PET-OMat-S (machine-learned potential) gives SnGaAu₂Sr [No. 44] a ΔE_f of -0.56 eV/atom. DFT (PBEsol) predicts that In₃PSb₂ [No. 25] has a ΔE_f of -0.08 eV/atom. HSE06 hybrid DFT predicts that AuNiCo₄ [No. 123] has a ΔE_f of -0.06 eV/atom. SCAN gives Bi₂CdK₄ [No. 166] a ΔE_f of -0.45 eV/atom. PET-OMat-S (machine-learned potential) gives NiVSi [No. 194] a ΔE_f of -0.49 eV/atom. DFT (PBEsol) gives dolomite-type MgSrC₂O₆ a ΔE_f of -2.25 eV/atom. LAK gives CaYSb [P4/nmm] (remark: doubtful: it includes the strain energy of another functional's geometry) a ΔE_f of -0.83 eV/atom. r2SCAN meta-GGA gives Mg₂SrSe₃ [No. 71] a ΔE_f of -1.69 eV/atom. DFT (PBEsol) gives HfNbC [No. 156] a ΔE_f of -0.60 eV/atom. revTPSS predicts that WNi3 [Pm-3m] (remark: doubtful: it includes the strain energy of another functional's geometry) has a ΔE_f of 0.13 eV/atom. r2SCAN meta-GGA predicts that AlAgTi [No. 71] has a ΔE_f of -0.16 eV/atom. r²SCAN+D4+SOC gives Ga₆PNSb₄ [No. 21] (remark: doubtful: it includes the strain energy of another functional's geometry) a ΔE_f of -0.11 eV/atom.